At the rev-vdW-DF2//r2SCAN+rVV10 level, the etch step (*Si)(*SiH)2SiI + I2(g) → (*SiH)2SiI2 + *SiI (I2 breaking the Si-Si back bond) on Si(110), with one H on each top Si atom (1.25 nm² cell) (remark: not checked against measurements; a ligand bridges two atoms, which the equation doesn't show; other bonds change too) shows an E(product) − E(separated reactants) of 0.48 eV.
According to r2SCAN on r2SCAN+rVV10 geometries, the reaction Ti-O + HBr → Ti-Br + H-O of one molecule with one Ti-O bond in TiO2 in non-crystalline form (lowest value found among bonds of this type) (remark: the same calculation in r2SCAN+rVV10 missed its lab check on reaction energies; a learned potential made the glass; the search is unsure in glasses with a metal; the attacked bond doesn't fully break) has a reaction energy ΔE referenced to the isolated molecule and the bare glass, negative if favorable of -0.05 eV.
According to RPBE//rev-vdW-DF2, the reaction CH3CH2I* → C2H5* + I* on Ru(0001) precovered with 9.8 CO per nm² (1.02 nm² cell) (remark: not checked against measurements) has a ΔrE for separately adsorbed species of 0.04 eV.
According to r2SCAN+rVV10//rev-vdW-DF2, the reaction AlH(Cp)* → Al(Cp)* + H* on Al-terminated NiAl(100) (remark: this method puts whole depositions too far uphill; an adsorbate's ring lies on the surface, and has nearly left its metal) has a ΔrE for separately adsorbed species of 0.11 eV.
At the RPBE//rev-vdW-DF2 level, CH3CH2OH* decomposition to CH3CHOH* + H* over Mo(110) in the presence of coadsorbed ethylcyclopentadienyl (EtCp) at 2.3 nm⁻² (1.75 nm² surface supercell) (remark: not checked against measurements) shows a ΔrE for separately adsorbed species of -0.10 eV.
According to optB88-vdW//rev-vdW-DF2, the reaction Ni(CH2CHCH2)(CH2CHCH)* → Ni(CH2CHCH2)* + CH2CHCH* on Al-terminated Ni2Al3(10-11) (remark: this method puts whole depositions too far uphill) has a ΔrE for separately adsorbed species of -0.07 eV.
According to r2SCAN+rVV10//rev-vdW-DF2, HfNF2(ads) → HfNF(ads) + F(ads) on HfN(100) with mixed Hf/N termination (remark: this method puts whole depositions too far uphill) has a ΔrE for separately adsorbed species of 0.27 eV.
According to rev-vdW-DF2, SiBrI(ads) → SiBr(ads) + I(ads) on tetragonal MoSi2(110) (Mo/Si termination) (remark: not checked against measurements) has a ΔrE for separately adsorbed species of -0.09 eV.
At the RPBE//rev-vdW-DF2 level, the elementary step Si2H6* → SiH3SiH2* + H* on NiSi(111) (Ni/Si termination, PF3 precoverage 2.6 nm⁻²) (1.16 nm² surface supercell) (remark: not checked against measurements) shows a ΔrE for separately adsorbed species of -0.94 eV.
At the PBE0-D3(BJ) on r2SCAN+rVV10 geometries level, the reaction Ti-O + H2 → Ti-H + H-O of one molecule with one Ti-O bond in SrTiO3 in non-crystalline form (one site chosen for a low-lying TS, bond length 1.79 Å, attacked Ti neighbors: 5 O, leaving O neighbors: 1 Ti + 3 Sr, angles to the bond: 108°, 119°, 131°) (remark: the same calculation in r2SCAN+rVV10 missed its lab check on reaction energies; a learned potential made the glass; other bonds change too; the search is unsure in glasses with a metal; reducing the cations instead may be far more favourable; the attacked bond doesn't fully break) shows a reaction energy ΔE referenced to the isolated molecule and the bare glass, negative if favorable of 0.11 eV.
At the rev-vdW-DF2 on r2SCAN+rVV10 geometries level, the reaction Ga-O + HCl → Ga-Cl + H-O of one molecule with one Ga-O bond in InGaZnO4 in non-crystalline form (at a 1.92 Å Ga–O bond taken as representative, attacked Ga coordinated to 5 O, leaving O to 1 Ga, 2 Zn and 1 In at angles of 102°, 105° and 109° to the bond) (remark: the same calculation in r2SCAN+rVV10 missed its lab check on reaction energies; a learned potential made the glass; other bonds change too; the search is unsure in glasses with a metal; the molecule falls apart with no barrier; the attacked bond doesn't fully break; includes a lasting rearrangement of the glass) shows a reaction energy ΔE referenced to the isolated molecule and the bare glass, negative if favorable of 1.34 eV.
According to PBE0-D3(BJ) on r2SCAN+rVV10 geometries, the reaction B-N + HCl → B-Cl + H-N of one molecule with one B-N bond in sp²-bonded amorphous phase of BN (scission of a representative 1.47 Å bond, with 3 N around the attacked boron and 3 B around the leaving nitrogen, whose other bonds lie 110° and 122° from it) (remark: the same calculation in r2SCAN+rVV10 missed its lab check on reaction energies; the glass is a bond-switching model; the molecule splits at another bond first) has a reaction energy ΔE referenced to the isolated molecule and the bare glass, negative if favorable of 0.00 eV.